cyclo-C(CC)CHCH(O)CHCHCH adsorption structure on Mo(111) by r²SCAN+rVV10//rev-vdW-DF2 (remark: the same calculation in rev-vdW-DF2 missed its lab check) → formation energy w.r.t. CH4(g) + H2O(g) + H2(g) 7.46 eV
amorphous Ga-Zn oxide (Ga:Zn = 5:1), O atom (bonded to 2 Ga and 2 Zn at 1.86 to 2.14 Å), defect-free, quenched sample 1 by r²SCAN with semicore states (remark: such values missed their lab check; a learned potential made the glass) → ¹⁷O C_Q -2.11 MHz
(B, Gd)-codoped w-AlN with B on 12.5% and Gd on 12.5% of cation sites, no applied stress, one SQS realization with cell contents Al36B6Gd6N48 by HSE06 (remark: not checked against measurements) → a lattice parameter 3.170 Å, c lattice parameter 5.010 Å
methylated a-SiO2 slab modeling SiOCH, bearing 2.8 Si-CH3 groups and 1.4 OH groups per nm², reaction Hacac → acac* + H* (by O-H scission, opening one of the surface's Si-O bonds; Hacac = acetylacetone (enol)), 1.45 nm² supercell by HSE06-D3(BJ)//r²SCAN+rVV10 (remark: r2SCAN+rVV10 missed its lab check on barriers; a lower path may exist; one patch of a glass that a learned potential made; the slab may have a lower form) → activation barrier from the adsorbed state 1.73 eV, ETS − E(separated reactants) 0.84 eV
a-Si3N4 surface bearing 4.3 NH2 groups and 4.3 NH groups per nm², B2H6 adsorbed, 1.16 nm² supercell by r²SCAN+rVV10 (remark: one patch of a glass that a learned potential made; the slab has a lower form) → adsorption-induced change in cell dipole moment, positive with the positive end outward -0.10 e Å, zero-point correction to the adsorption energy, ΔE_ZPE 0.03 eV, adsorption entropy ΔS_ads at 250 °C and 1 bar, harmonic approximation -122 J/(mol K)
clean Ru(0001) surface, aniline adsorbed, lateral cell area 1.01 nm², under 10 Pa of gas by transition-state theory on optB88-vdW//r²SCAN+rVV10 (remark: not checked against measurements) → log10(θ) at adsorption-desorption equilibrium for the intact molecule, 250 °C, reactions ignored 0.0
RuF2* on mixed Ru/Si-terminated RuSi(110) (CsCl structure) by rev-vdW-DF2 (remark: this method missed its lab check) → formation energy, ΔE_form, using solid Ru, HF gas and H2 gas as references 0.86 eV
HgPt5P [P4/mmm], r2SCAN lattice parameters and atomic positions by r²SCAN + spin-orbit coupling + Boltzmann transport with a constant relaxation time (remark: the same calculation in r2SCAN missed its lab check on Hall coefficients for a constant mean free path; a component's sign depends on the scattering that is assumed) → ordinary RH at 295 K (H ∥ a, low-field limit, negative if electron-like) 2.14 ×10⁻¹⁰ m³/C, normal Hall coefficient at 295 K in a weak magnetic field parallel to c (negative for n-type conduction) -1.23 ×10⁻¹⁰ m³/C, ordinary Hall coefficient R0 in the weak-field limit at 295 K, averaged over directions (negative for electron-like carriers) 1.02 ×10⁻¹⁰ m³/C